Computed values

We ran PBEsol on Pb$_{2}$ZrSnO$_{6}$ (P4mm) and found that its hole eff. mass (directional harmonic avg.) is 0.988 mₑ. When Ga$_{2}$InP$_{3}$ (P3m1) (under biaxial strain of -0.75% in the (0001) plane) is calculated with GLLB-SC, the hole eff. mass (directional harmonic avg.) is 0.254 mₑ. We ran PBEsol on ScIn$_{3}$Al$_{2}$N$_{6}$ (Cm) (remark: doubtful) and found that its hole eff. mass (directional harmonic avg.) is 0.475 mₑ. We ran LAK on WS$_{3}$ (tungsten trisulfide) (P-42$_{1}$m) (pressure: 1.5 GPa) and found that its hole eff. mass (directional harmonic avg.) is 0.813 mₑ. When a sheet of CdMg3O4 is calculated with PBEsol, the hole eff. mass (directional harmonic avg.) is 2.187 mₑ. We ran SCAN on Sr$_{2}$ZrTiO$_{6}$ (P4/mmm) (remark: doubtful) and found that its hole eff. mass (directional harmonic avg.) is 1.293 mₑ. When Pb$_{2}$ZnBr$_{6}$ (I4/mmm) is calculated with rVV10, the hole eff. mass (directional harmonic avg.) is 1.022 mₑ. When W$_{4}$S$_{5}$Se$_{3}$ (P3m1) (under biaxial strain of -1.5% in the (0001) plane) is calculated with LDA, the hole eff. mass (directional harmonic avg.) is 0.851 mₑ. When LaScO3 (C2/m) (at 12 GPa) is calculated with WC (remark: doubtful), the hole eff. mass (directional harmonic avg.) is 2.362 mₑ. When AlB5N6 (R32) (+1.6% uniaxial strain along [11-20], other dimensions held) is calculated with PBE+D3(BJ), the hole eff. mass (directional harmonic avg.) is 1.013 mₑ, the ΔE vs. the undeformed cell is 5.412 meV atom⁻¹ and the longitudinal stress in uniaxial tension (+) or compression (−) is 11.56 GPa. We ran PBEsol on GeSi9 (R3m) and found that its hole eff. mass (directional harmonic avg.) is 0.206 mₑ. When YScInN$_{3}$ (I4mm) is calculated with rev-vdW-DF2, the hole eff. mass (directional harmonic avg.) is 0.384 mₑ. When Ga$_{4}$SeS$_{3}$ (P3m1) is calculated with PBE+D3(BJ), the hole eff. mass (directional harmonic avg.) is 0.360 mₑ. When Ba$_{3}$SrSn$_{2}$O$_{8}$ (Amm2) is calculated with r²SCAN (remark: doubtful), the hole eff. mass (directional harmonic avg.) is 1.506 mₑ. We ran PBE on BaPbOS (R3m) (+1% [0001] uniaxial strain) (remark: doubtful) and found that its hole eff. mass (directional harmonic avg.) is 1.021 mₑ. We ran r2SCAN+D3(BJ) on Al$_{3}$As$_{2}$Sb (I-4m2) (-1.5% [001] uniaxial strain) and found that its hole eff. mass (directional harmonic avg.) is 0.244 mₑ.